Computed values

formula; system; theory; remark; CTL (+1/0) relative to the m-ZrO2 VBM [eV]
interstitial hydrogen close to the interface of m-ZrO2(001) with amorphous SiO2; d = 1.5 Å from interface 1 into a-SiO2, bonding: 1 O (q = +1), 1 Si (q = -1); TASK; "one site in one model; one charge is only metastable; includes a wider rearrangement of the stack; the H stays a proton, with its electrons on the stack's own atoms; not converged with the cell's size; its depth differs with its charge; the same calculation in HSE06 missed its lab check"; 5.46